r2SCAN on HSE06 geometries run on disilicon dinitride oxide (Si2N2O) (Cmc2_1, No. 36), B_Si–N_O, charge -1, spin 1/2, about C1 symmetry, nucleus: O with 2 Si at 1.61 to 1.63 Å, 5.01 Å from the atom with the most spin finished: e²qQ/h for ¹⁷O = -5.11 MHz, atomic spin population (Voronoi partitioning) = 0.003 electrons
r2SCAN on HSE06 geometries run on hafnon (hafnium silicate), F_O–N_O, charge -1, spin 1/2, about Cs symmetry, nucleus: O with 1 Si at 1.64 Å and 2 Hf at 2.07 to 2.34 Å, 2.88 Å from the atom with the most spin, mean of 2 alike (remark: this charge is never the stable one) finished: e²qQ/h for ¹⁷O = -2.75 MHz, atomic spin population (Voronoi partitioning) = 0.066 electrons
r2SCAN on HSE06 geometries run on α-Al2O3 (R-3c), Ca on Al's site, charge +2, spin 3/2, about C3 symmetry, nucleus: O with 4 Al at 1.88 to 2.13 Å and 1 O at 2.14 Å, with the most spin, mean of 3 alike (remark: the ground state is unsure) finished: e²qQ/h for ¹⁷O = -7.09 MHz, atomic spin population (Voronoi partitioning) = 0.422 electrons
r2SCAN on HSE06 geometries run on rutile GeO2 (P42/mnm), Hg on Ge's site, charge +1, spin 1/2, about D2h symmetry, nucleus: O with 2 Ge at 1.87 to 1.94 Å and 1 Hg at 2.00 Å, 2.0 Å from the atom with the most spin, mean of 4 alike finished: e²qQ/h for ¹⁷O = 11.0 MHz, atomic spin population (Voronoi partitioning) = 0.047 electrons
r2SCAN on HSE06 geometries run on monoclinic ZrO2 (P21/c), Tc on Zr's site, charge 0, spin 3/2, about C1 symmetry, nucleus: O with 1 Tc at 1.94 Å and 2 Zr at 2.07 to 2.18 Å, 1.94 Å from the atom with the most spin finished: e²qQ/h for ¹⁷O = -2.98 MHz, atomic spin population (Voronoi partitioning) = 0.123 electrons
r2SCAN on HSE06 geometries run on α-quartz SiO2 (P3221), F on O's site next to S on O's site, charge 0, spin 1/2, about C1 symmetry, nucleus: O with 2 Si at 1.61 to 1.62 Å, 1.62 Å from the atom with the most spin (remark: this charge is never the stable one) finished: e²qQ/h for ¹⁷O = -5.12 MHz, atomic spin population (Voronoi partitioning) = 0.068 electrons
PBEsol on HSE06 geometries run on m-hafnium oxide, Mg_Hf–Zr_Hf, charge -1, spin 1/2, about C1 symmetry, nucleus: O with 3 Hf at 2.04 to 2.18 Å, 2.71 Å from the atom with the most spin (remark: this charge is never the stable one; the sign means little, as η is near 1) finished: e²qQ/h for ¹⁷O = 1.16 MHz
PBEsol on HSE06 geometries run on HZO (HfZrO4) (Pc, No. 7), F_O–Ti_Hf, polar orthorhombic phase, Hf and Zr in alternate (001) planes, charge -1, spin 1, on the O site with 2 Hf and 1 Zr at a mean 2.11 Å, about C1 symmetry, nucleus: O with 1 Hf at 2.10 Å, 2 Zr at 2.13 to 2.18 Å and 1 Ti at 2.20 Å, 2.2 Å from the atom with the most spin (remark: the sign means little, as η is near 1) finished: e²qQ/h for ¹⁷O = 0.43 MHz
hybrid DFT (HSE06) run on wurtzite ZnO (P63mc), Ni on Zn's site, charge 0, spin 1, about Cs symmetry, nucleus: O with 3 Zn at 1.96 to 1.97 Å and 1 Ni at 1.99 Å, 1.99 Å from the atom with the most spin finished: e²qQ/h for ¹⁷O = 1.18 MHz, η = 0.21, atomic spin population (Voronoi partitioning) = 0.032 electrons, p-projected spin magnetization within the atom's PAW sphere = 0.024 electrons
r2SCAN on HSE06 geometries run on rutile TiO2 (P42/mnm), Cr on Ti's site, charge -1, spin 3/2, about D2h symmetry, nucleus: O with 2 Ti at 1.89 to 1.94 Å and 1 Cr at 1.98 Å, 1.98 Å from the atom with the most spin, mean of 4 alike finished: e²qQ/h for ¹⁷O = 1.90 MHz, atomic spin population (Voronoi partitioning) = 0.019 electrons
r2SCAN on HSE06 geometries run on tetragonal strontium titanate, point defect Pt_Ti, charge +1, spin 1/2, about C1 symmetry, nucleus: O with 2 Ti at 1.88 to 2.04 Å and 2 Sr at 2.66 to 2.68 Å, 4.24 Å from the atom with the most spin (remark: some of the distortion may be the host's own) finished: e²qQ/h for ¹⁷O = -0.95 MHz, atomic spin population (Voronoi partitioning) = 0.024 electrons
r2SCAN on HSE06 geometries run on rock-salt magnesium oxide, point defect Na_Mg, charge 0, spin 1/2, about Cs symmetry, nucleus: O with 6 Mg at 2.09 to 2.14 Å, 2.88 Å from the atom with the most spin (remark: HSE06, which gave the structure, may spread the hole too far; its structure isn't quite that of the measured centre) finished: e²qQ/h for ¹⁷O = -0.84 MHz, atomic spin population (Voronoi partitioning) = 0.049 electrons
r2SCAN on HSE06 geometries run on β-gallium oxide (C2/m, No. 12), point defect Se_O, charge +1, spin 1/2, on the O site with 3 Ga at a mean 1.91 Å, about C1 symmetry, nucleus: O with 3 Ga at 1.85 to 1.93 Å, 3.26 Å from the atom with the most spin (remark: this charge is never the stable one) finished: e²qQ/h for ¹⁷O = 6.70 MHz, atomic spin population (Voronoi partitioning) = 0.038 electrons
r2SCAN on HSE06 geometries run on IGZO (InGaZnO4) (P2/m, No. 10), Hf_In–Li_Zn, Ga and Zn ordered in rows, charge +1, spin 1/2, on the In site with 6 O at a mean 2.19 Å, about C1 symmetry, nucleus: O with 2 Ga at 1.97 Å and 1 Li at 2.14 Å, with the most spin finished: e²qQ/h for ¹⁷O = -8.32 MHz, atomic spin population (Voronoi partitioning) = 0.625 electrons